Computed values

crystal	symmetry	case	method	remark	result
SrCaZrPbO6	R3	-	vdW-DF2	-	elastic stiffness constant C44 51.99 GPa; Γ-point frequency of the computational cell's topmost phonon branch 624.4 cm^-1; Poisson's ratio (Hill) 0.286; polycrystalline longitudinal elastic wave velocity v_l 5.572 km s⁻¹; isotropic aggregate V_S 3.051 km s⁻¹; Debye characteristic temperature from elastic data 408.6 K
CdInGaGeN4	I-4, no. 82	-	BLYP+D3	-	directionally averaged hole effective mass (harmonic mean) 0.142 m_0; mixing enthalpy with respect to I-42m CdIn2GeN4 and I-42m CdGa2GeN4 -4.885 meV atom⁻¹
FeCoPt4Ni2	I4/mmm, no. 139	(100) surface, 9.5 Å film	HSE06	doubtful	workfunction 4.7 eV
FeNi5W2	I4/mmm	-	PBEsol	-	bulk modulus B_0 277 GPa
Y4Zn3Ga	R-3m, no. 166	neutral missing Y atom (VY) (next to 1 Ga and 7 Zn), 32-atom cell, from the pure elements	vdW-DF-C09	doubtful: it includes the strain energy of another functional's geometry	E_f 2.8 eV
Hf4Nb2TiC7	Imm2	Ge substituting for C (site 3 of 7), 1 in 14	HSE06	-	density of electronic states g(E) within roughly 0.4 eV on either side of the Fermi level 0.208 states/eV per atom
GaAl4N5	I-4, no. 82	(100) surface, 3.5 Å film	PBEsol	-	ionization energy 5.5 eV
Rb2LiRhBr6	P-3m1, no. 164	(11-20) surface, 7.3 Å film	HISS	-	ionization energy 7.4 eV
Os7Ru2As6	R3	-	LDA	-	density of electronic states g(E) within roughly 0.4 eV on either side of the Fermi level 0.707 states/eV per atom
BaAu2SnSb	I-4m2	(100) surface, 9.4 Å film	PBEsol	-	surface formation energy 0.7 J/m2
Ta2NbW4	Cm, no. 8	Zr atom occupying a Ta lattice site (ZrTa) (8-fold site), 1 in 8	PET-OMAD-S (machine-learned potential)	-	substitution energy E_sub 0.7 eV
CoGa2	Fddd, no. 70	-	PBEsol	without LO-TO splitting	highest optical phonon frequency at Γ 333 cm^-1
Hf3AuCu2Zn3	P31m, no. 157	-	r2SCAN	doubtful	c-axis length 3.521 Å
Pd4AuIn	C2/m, no. 12	(010) surface, 7.8 Å film	HSE06	-	workfunction 4.8 eV
CsKPdH4	I-4m2	(100) surface, 12.1 Å film	PBEsol	-	ionization energy 4.5 eV
Sc3Cu2Al7	C2/m, no. 12	Ge atom occupying an Al lattice site (GeAl) (6-fold site), 1 in 21	HISS	-	density of electronic states g(E) within roughly 0.4 eV on either side of the Fermi level 0.285 states/eV per atom
Rb2PdBr4Cl2	I4/mmm, no. 139	(101) surface, 5.9 Å film	HSE06	-	ionization energy 7.0 eV
Ti3Ga	-	(111)-oriented film, about 9 Å thick, with Au for the outermost Ga	PBEsol	-	workfunction 4.4 eV
AuAg2GeSe4	I-4, no. 82	Li atom occupying an Ag lattice site (LiAg) (site 2 of 2), 1 in 8	OFR2	-	density of electronic states g(E) within roughly 0.4 eV on either side of the Fermi level 0.508 states/eV per atom
Au2Ag7Ga2	C2/m, no. 12	(010) surface, 4.0 Å film	HSE06	doubtful: it includes the strain energy of another functional's geometry	surface formation energy 1.0 J/m2
BaVO3Cl	Pnma, no. 62	S atom occupying an O lattice site (S_O) (2-fold site), 1 in 24	HSE06	-	calculated maximum gap around the Fermi energy 2.941 eV; calculated HOMO-LUMO gap 2.941 eV
In6GaSn2	C2/m	(100) surface, 6.2 Å film	PBEsol	-	workfunction 4.2 eV
CoRhNi4Al8	P2/m, no. 10	-	r2SCAN-L	doubtful: it includes the strain energy of another functional's geometry	formation enthalpy -0.7 eV/atom
LaBiO3	P2_1/c, no. 14	neutral missing Bi atom (VBi), 40-atom cell	PBEsol	-	mean radial displacement of the defect's first coordination shell (positive outward) 0.400 Å; max. displacement of host atoms 1.753 Å
CrRh5	P-62m, no. 189	-	PBEsol	-	formation enthalpy -0.1 eV/atom
BaRh2GeP	I4mm, no. 107	(100) surface, 8.0 Å film	vdW-DF3-opt1	doubtful: it includes the strain energy of another functional's geometry	surface formation energy 1.3 J/m2
CdSn2As2	R-3m	(11-20) surface, 6.1 Å film	optB88-vdW	doubtful: it includes the strain energy of another functional's geometry	surface formation energy 0.7 J/m2
MnAgAl2	P4/mmm, no. 123	(110) surface, 5.9 Å film	PBEsol	-	calculated band gap 0.0 eV
Sc2BiSe	R-3m, no. 166	(10-10) surface, 6.9 Å film	HSE06	-	workfunction 3.9 eV
Nb3S	C2	N substituting for S, 1 in 8	N12	-	density of electronic states g(E) within roughly 0.4 eV on either side of the Fermi level 0.666 states/eV per atom
InCrO2	R-3m, no. 166	-	PBEsol+DMFT	-	largest persistent d-electron local moment in the paramagnet 2.926 μ_B; highest instantaneous on-site magnetic moment of the d electrons 3.067 μ_B
RuIr2Co	I4/mmm, no. 139	(100) surface, 3.7 Å film	MACE-MPA-0 (machine-learned potential)	-	surface formation energy 2.6 J/m2